Mo(acac)2 on Mo(321), acac: acetylacetonate by r2SCAN+rVV10//rev-vdW-DF2 (remark: the same calculation in rev-vdW-DF2 missed its lab check) => formation energy referenced to solid Mo and gas-phase CH4, H2O and H2 5.90 eV
nitrogen substituting for oxygen in amorphous InGaZnO4 with a low density of 4.75 g/cm³, Fermi level at the conduction band edge, reference states ½N2 and ½O2, oxygen site with original nearest neighbors Ga (1.86 Å) and Zn (1.96, 2.00, 2.07 Å) by DD-PBE0 (remark: a learned potential made the glass; not checked against measurements, and a related check on crystals missed; a single hole may be bound too weakly; one site in one model) => formation energy of the defect in the 0 charge state 5.18 eV
CHC(O)CHCO adsorbed on Ru(10-11) by rev-vdW-DF2 (remark: this method missed its lab check) => formation energy referenced to gas-phase CH4, H2O and H2 3.69 eV
fluorine substituting for oxygen in amorphous indium gallium zinc oxide (In:Ga:Zn = 2:1:2), O site coordinated by one Ga (1.94 Å), two Zn (1.98, 1.99 Å) and one In (2.22 Å) in the pristine host, Fermi level at CBM, relative to ½F2 and ½O2 by HSE (remark: a learned potential made the glass; not checked against measurements; one site in one model; in a larger cell the conduction band may take its electrons) => formation energy of the defect in the -1 charge state 1.52 eV
CH2CH2CH2CHCH2CH2CHCH ring adsorbed on Al/Ir-terminated IrAl(110) by RPBE//rev-vdW-DF2 (remark: the same calculation in rev-vdW-DF2 missed its lab check) => formation energy with CH4(g) and H2(g) as reference states 9.13 eV
F interstitial in amorphous Ga-Zn-O (Ga:Zn = 5:1), fluoride site at q = -1, F–Ga bond lengths 1.94 and 2.02 Å, Fermi level at the CBM, referenced to ½F2 by r²SCAN (remark: a learned potential made the glass; not checked against measurements; one site in one model) => formation energy of the defect in the -1 charge state -3.68 eV
Ni(CH3CH(CH3)NC(CH2)NCH(CH3)CH3)(iPr-amd) adsorbed on Si-terminated NiSi2(111), iPr-amd: N,N'-diisopropylacetamidinate by RPBE//rev-vdW-DF2 (remark: the same calculation in rev-vdW-DF2 missed its lab check) => formation energy referenced to solid Ni and gas-phase CH4, NH3 and H2 18.64 eV
SiClCH3* on Co(0001) by RPBE//rev-vdW-DF2 (remark: the same calculation in rev-vdW-DF2 missed its lab check) => ΔEf [CH4(g)/SiH4(g)/HCl(g)/H2(g) reference] -0.87 eV
Rh(111) with adsorbed cyclo-C(CH3)(O)CHCHCHCH by RPBE//rev-vdW-DF2 (remark: the same calculation in rev-vdW-DF2 missed its lab check) => formation energy referenced to gas-phase CH4, H2O and H2 7.80 eV
atomic H adsorbed on Ir(111) precovered with 6.8 Cl per nm², 1.03 nm² cell by rev-vdW-DF2 (remark: this method missed its lab check on clean surfaces) => formation energy with H2(g) as the reference state -0.46 eV, weakening of adsorption relative to the clean surface (positive if weaker) 0.04 eV
O interstitial in amorphous Ga-Zn-O (Ga:Zn = 1:2), at a site where it rests at charge 0 as a peroxide ion, with O bonded to Zn at 1.97 Å, Zn at 2.04 Å, Zn at 2.20 Å, and O bonded to Zn at 2.01 Å, Ga at 2.20 Å, Zn at 2.50 Å, Fermi level at the conduction band minimum, against ½O2 by DD-PBE0 (remark: a learned potential made the glass; not checked against measurements, and a related check on crystals missed; one site in one model) => formation energy of the defect in the 0 charge state 0.38 eV
oxygen vacancy near the a-Al2O3/a-InGa3Zn2O8 interface, interface 1, depth 0.3 Å into a-InGa3Zn2O8, CN(Al) = 1, CN(Ga) = 1, CN(Zn) = 1, Fermi energy at the a-InGa3Zn2O8 VBM, molecular O2 as reference by r²SCAN (remark: one site in one model; not converged with the cell's size; not checked against measurements) => formation energy, charge state +1 2.21 eV
H interstitial (H_i) near the interface, o-Hf0.5Zr0.5O2(100) on a-SiO2, 2.7 Å into the amorphous SiO2 from interface 2, bonded to 1 O at charge +1, bonded to 1 Si + 1 Zr at charge -1, Fermi level at the VBM of orthorhombic Hf0.5Zr0.5O2, against H2 molecules by r²SCAN (remark: one site in one model; not checked against measurements) => formation energy, charge state 0 2.24 eV
N on O's site in amorphous In-Ga-Zn oxide (In:Ga:Zn = 4:1:1), at an O site originally bonded to Ga at 2.00 Å, Zn at 2.07 Å, In at 2.27 Å, In at 2.30 Å, Fermi level at the conduction band minimum, against ½N2 and ½O2 by r²SCAN (remark: a learned potential made the glass; not checked against measurements, and a related check on crystals missed; a single hole may be bound too weakly; one site in one model; includes a lasting rearrangement of the glass) => formation energy of the defect in the 0 charge state 4.91 eV
acac adsorbed on Cu(111), acac: acetylacetonate by RPBE//rev-vdW-DF2 (remark: the same calculation in rev-vdW-DF2 missed its lab check) => formation energy referenced to gas-phase CH4, H2O and H2 7.05 eV
O interstitial in amorphous Ga-Zn-O (Ga:Zn = 1:5), site geometry at q = 0: peroxide, O(1)–Zn 2.03, 2.04 Å, O(2)–Zn 1.90, 2.16 Å, EF = EC, ½O2 reference by HISS (remark: a learned potential made the glass; not checked against measurements, and a related check on crystals missed; one site in one model) => formation energy of the defect in the 0 charge state 0.85 eV, formation energy of the defect in the -2 charge state -2.67 eV
CoCl on Si-terminated CoSi2(111) with 16.1 preadsorbed Si atoms per nm², simulation cell of 1.12 nm² in the surface plane by RPBE//rev-vdW-DF2 (remark: the same calculation in rev-vdW-DF2 missed its lab check on clean surfaces) => formation energy w.r.t. Co(s) + HCl(g) + H2(g) -0.62 eV, weakening of adsorption relative to the clean surface (positive if weaker) 0.32 eV
Al(acac)(CH3) adspecies on the (110) surface of Al/Ni-terminated NiAl, acac: acetylacetonate by rev-vdW-DF2 (remark: this method missed its lab check) => formation energy referenced to solid Al and gas-phase CH4, H2O and H2 2.85 eV
C vacancy near the interface of SiO2 on 4H-SiC(11-20), 2.2 Å into the 4H-SiC from interface 2, at a site bonded to 4 Si, Fermi level at the VBM of 4H-SiC, against graphite by r²SCAN (remark: one site in one model; the defect moves or rebonds away from this site; not checked against measurements) => formation energy, charge state +1 0.47 eV, formation energy, charge state 0 1.76 eV
Cl_O in amorphous In-Zn oxide (In:Zn = 1:1), for EF at the conduction band minimum and ½Cl2 and ½O2 reservoirs, at the oxygen site formerly bound to indium at 2.08, 2.12 and 2.15 Å by HISS (remark: a learned potential made the glass; not checked against measurements; one site in one model; may include the glass's own relaxation) => formation energy of the defect in the -1 charge state 2.41 eV
SiFCH3 adspecies on the Si termination of tetragonal WSi2(112) by optB88-vdW//rev-vdW-DF2 (remark: the same calculation in rev-vdW-DF2 missed its lab check) => ΔEf [CH4(g)/SiH4(g)/HF(g)/H2(g) reference] -1.66 eV
SiI3 adsorbed on the (010) surface of ScSi with mixed Sc/Si termination (lattice parameters c < a < b) by rev-vdW-DF2 (remark: this method missed its lab check; the program warned about an electronic state; some starts fell apart, so it may be short-lived) => formation energy referenced to gas-phase HI, SiH4 and H2 -5.04 eV
Ta(N(CH3)2)3 adsorbed on N-terminated ε-TaN(10-11) by r2SCAN+rVV10//rev-vdW-DF2 (remark: the same calculation in rev-vdW-DF2 missed its lab check) => formation energy referenced to solid Ta and gas-phase CH4, NH3 and H2 2.07 eV
Al(C2H5)I adsorbed on Al-terminated θ-CuAl2(001) by optB88-vdW//rev-vdW-DF2 (remark: the same calculation in rev-vdW-DF2 missed its lab check) => formation energy referenced to solid Al and gas-phase CH4, HI and H2 -1.02 eV
surface-bound Ti(N(CH3)2) on Al3Ti (110), Al-terminated by RPBE//rev-vdW-DF2 (remark: the same calculation in rev-vdW-DF2 missed its lab check; the program warned about an electronic state) => formation energy referenced to solid Ti and gas-phase CH4, NH3 and H2 2.05 eV
Ti(CH3)Cp adsorbed on N/Ti-terminated TiN(100) by RPBE//rev-vdW-DF2 (remark: the same calculation in rev-vdW-DF2 missed its lab check) => formation energy w.r.t. Ti(s) + CH4(g) + H2(g) 6.65 eV
SiH3SiH2 coadsorbed with a pre-existing acetylacetonate adlayer (1.9 acac per nm²) on a Ni/Si-terminated NiSi(111) slab, 1.54 nm² cell, acac: acetylacetonate by rev-vdW-DF2 (remark: this method missed its lab check on clean surfaces) => formation energy with SiH4(g) and H2(g) as reference states -0.78 eV